Computed values

Crystal & Space group & System & Theory & Remark & Result & experiment \\
\hline
Tm2AlSi2 & Immm & (110) surface & r2SCAN meta-GGA & - & surface energy 1.4 J/m2 & - \\
CsLaAu$_{4}$ & P6/mmm, #191 & (0001) surface plane, a different cut & r2SCAN meta-GGA & - & surface energy 0.5 J/m2 & - \\
KLuSnO4 & Pnma & interstitial H & a hydrogen-like model (on r2SCAN+rVV10's band mass) & a hydrogen-like estimate & defect's donor level by HSE06, below the conduction-band bottom 0.05 eV; defect's deepest level by HSE06, from the nearer band edge 0.05 eV & - \\
LiPt2 & Fd-3m & - & DFT (PBE) & - & formation energy -0.4 eV/atom & - \\
TaNi$_{6}$Sn & P4/mmm, #123 & - & r2SCAN meta-GGA & - & volume 12 Å³/atom & - \\
MoS2: monolayer MoS2 with 2 Ni and 1 Re added, and 1 Mo and 1 S removed, structure beb0ce & - & - & PBEsol & - & energy from the start 0.17 eV & - \\
theta-CuAl$_{2}$ & - & - & DFT (PBE) & - & formation energy -0.2 eV/atom & formation enthalpy = -40.2 kJ/mol (θ) \\
GaCl & C2/m, #12 & - & HSE06 hybrid DFT & - & theoretical least direct gap 1.34 eV & - \\